Simulation summary

We ran HSE06 on Al7 As1 P4 Sb2 in P1 (remark: doubtful: it includes the strain energy of another functional's geometry) and found that its ΔE_mix vs. R3 Al7P4Sb3 and R3 Al7P4As3 is 5.462 meV per atom.